First-principles data

formula & system & method & remark & result \\
\hline
gaseous InMe3(thf) & name: trimethyl(tetrahydrofuran)indium & G0W0@ωB97X-D3(BJ)//ωB97X-D3(BJ) & not checked against measurements & binding energy of the occupied level numbered 14 from the HOMO, degenerate sets counted once 17.7 eV; binding energy of the occupied level numbered 15 from the HOMO, degenerate sets counted once 20.2 eV; binding energy of the occupied level numbered 16 from the HOMO, degenerate sets counted once 20.5 eV; binding energy of the occupied level numbered 17 from the HOMO, degenerate sets counted once 20.7 eV; binding energy of the occupied level numbered 18 from the HOMO, degenerate sets counted once 21.2 eV; binding energy of the occupied level numbered 19 from the HOMO, degenerate sets counted once 22.8 eV \\
gaseous Te(NMe2)(OH) & name: (dimethylamido)(hydroxo)tellurium & G0W0@ωB97X-D3(BJ)//ωB97X-D3(BJ) & not checked against measurements & binding energy of the occupied level numbered 14 from the HOMO, degenerate sets counted once 23.2 eV; binding energy of the occupied level numbered 15 from the HOMO, degenerate sets counted once 27.9 eV; binding energy of the occupied level numbered 16 from the HOMO, degenerate sets counted once 30.4 eV \\
gaseous GaBr3(OMe2) & name: tribromo(dimethyl ether)gallium & G0W0@ωB97X-D3(BJ)//ωB97X-D3(BJ) & not checked against measurements & binding energy of the occupied level numbered 14 from the HOMO, degenerate sets counted once 18.4 eV; binding energy of the occupied level numbered 15 from the HOMO, degenerate sets counted once 22.9 eV; binding energy of the occupied level numbered 16 from the HOMO, degenerate sets counted once 23.5 eV; binding energy of the occupied level numbered 17 from the HOMO, degenerate sets counted once 24.0 eV; binding energy of the occupied level numbered 18 from the HOMO, degenerate sets counted once 24.8 eV; binding energy of the occupied level numbered 19 from the HOMO, degenerate sets counted once 27.2 eV \\
gaseous GaBr3(NHMe2) & name: tribromo(dimethylamine)gallium & G0W0@ωB97X-D3(BJ)//ωB97X-D3(BJ) & not checked against measurements & binding energy of the occupied level numbered 14 from the HOMO, degenerate sets counted once 23.3 eV; binding energy of the occupied level numbered 15 from the HOMO, degenerate sets counted once 23.8 eV; binding energy of the occupied level numbered 16 from the HOMO, degenerate sets counted once 23.8 eV; binding energy of the occupied level numbered 17 from the HOMO, degenerate sets counted once 26.9 eV; binding energy of the occupied level numbered 18 from the HOMO, degenerate sets counted once 26.9 eV; binding energy of the occupied level numbered 19 from the HOMO, degenerate sets counted once 30.4 eV \\
gaseous GaMe3(SMe2) & name: (dimethyl sulfide)trimethylgallium & G0W0@ωB97X-D3(BJ)//ωB97X-D3(BJ) & not checked against measurements & binding energy of the occupied level numbered 14 from the HOMO, degenerate sets counted once 24.3 eV; binding energy of the occupied level numbered 15 from the HOMO, degenerate sets counted once 25.9 eV \\
gaseous PhSH & name: benzenethiol & G0W0@ωB97X-D3(BJ)//ωB97X-D3(BJ) & not checked against measurements & binding energy of the occupied level numbered 14 from the HOMO, degenerate sets counted once 22.3 eV; binding energy of the occupied level numbered 15 from the HOMO, degenerate sets counted once 23.8 eV; binding energy of the occupied level numbered 16 from the HOMO, degenerate sets counted once 24.5 eV; binding energy of the occupied level numbered 17 from the HOMO, degenerate sets counted once 26.7 eV \\
gaseous SiMe2(OMe)2 & name: dimethoxydimethylsilane & G0W0@ωB97X-D3(BJ)//ωB97X-D3(BJ) & not checked against measurements & binding energy of the occupied level numbered 14 from the HOMO, degenerate sets counted once 22.2 eV; binding energy of the occupied level numbered 15 from the HOMO, degenerate sets counted once 22.4 eV; binding energy of the occupied level numbered 16 from the HOMO, degenerate sets counted once 23.1 eV; binding energy of the occupied level numbered 17 from the HOMO, degenerate sets counted once 31.0 eV \\
gaseous Mg(NH2)(OiPr) & name: amido(isopropoxo)magnesium & G0W0@ωB97X-D3(BJ)//ωB97X-D3(BJ) & not checked against measurements & binding energy of the occupied level numbered 14 from the HOMO, degenerate sets counted once 25.1 eV; binding energy of the occupied level numbered 15 from the HOMO, degenerate sets counted once 29.4 eV \\
gaseous GeCl2(NHMe2) & name: dichloro(dimethylamine)germanium & G0W0@ωB97X-D3(BJ)//ωB97X-D3(BJ) & not checked against measurements & binding energy of the occupied level numbered 14 from the HOMO, degenerate sets counted once 22.5 eV; binding energy of the occupied level numbered 15 from the HOMO, degenerate sets counted once 23.7 eV; binding energy of the occupied level numbered 16 from the HOMO, degenerate sets counted once 24.1 eV; binding energy of the occupied level numbered 17 from the HOMO, degenerate sets counted once 24.2 eV; binding energy of the occupied level numbered 18 from the HOMO, degenerate sets counted once 30.1 eV \\
gaseous Mg(OH)(dmap) & name: (1-dimethylamino-2-propoxo)(hydroxo)magnesium & G0W0@ωB97X-D3(BJ)//ωB97X-D3(BJ) & not checked against measurements & binding energy of the occupied level numbered 14 from the HOMO, degenerate sets counted once 16.3 eV; binding energy of the occupied level numbered 15 from the HOMO, degenerate sets counted once 16.9 eV; binding energy of the occupied level numbered 16 from the HOMO, degenerate sets counted once 17.2 eV; binding energy of the occupied level numbered 17 from the HOMO, degenerate sets counted once 18.8 eV; binding energy of the occupied level numbered 18 from the HOMO, degenerate sets counted once 20.6 eV; binding energy of the occupied level numbered 19 from the HOMO, degenerate sets counted once 22.8 eV \\
gaseous PhOMe & name: anisole & G0W0@ωB97X-D3(BJ)//ωB97X-D3(BJ) & not checked against measurements & binding energy of the occupied level numbered 14 from the HOMO, degenerate sets counted once 22.5 eV; binding energy of the occupied level numbered 15 from the HOMO, degenerate sets counted once 23.7 eV; binding energy of the occupied level numbered 16 from the HOMO, degenerate sets counted once 26.3 eV; binding energy of the occupied level numbered 17 from the HOMO, degenerate sets counted once 32.5 eV \\
gaseous InCl2(NH2) & name: amidodichloroindium & G0W0@ωB97X-D3(BJ)//ωB97X-D3(BJ) & not checked against measurements & binding energy of the occupied level numbered 14 from the HOMO, degenerate sets counted once 26.2 eV; binding energy of the occupied level numbered 15 from the HOMO, degenerate sets counted once 27.3 eV \\
gaseous InCl3(thf) & name: trichloro(tetrahydrofuran)indium & G0W0@ωB97X-D3(BJ)//ωB97X-D3(BJ) & not checked against measurements & binding energy of the occupied level numbered 14 from the HOMO, degenerate sets counted once 21.0 eV; binding energy of the occupied level numbered 15 from the HOMO, degenerate sets counted once 23.6 eV; binding energy of the occupied level numbered 16 from the HOMO, degenerate sets counted once 23.7 eV; binding energy of the occupied level numbered 17 from the HOMO, degenerate sets counted once 24.2 eV; binding energy of the occupied level numbered 18 from the HOMO, degenerate sets counted once 25.1 eV; binding energy of the occupied level numbered 19 from the HOMO, degenerate sets counted once 25.4 eV \\
gaseous TeI4 & name: tellurium tetraiodide & G0W0@ωB97X-D3(BJ)//ωB97X-D3(BJ) & not checked against measurements & binding energy of the occupied level numbered 14 from the HOMO, degenerate sets counted once 24.0 eV \\